Computed values

Formula  Symmetry  Method  Computed lowest direct bandgap [eV]
Mg2Pb2S5Sn  R-3m  HSE06  0.919
HgSTe4Zn4  R3m  EV93  0.364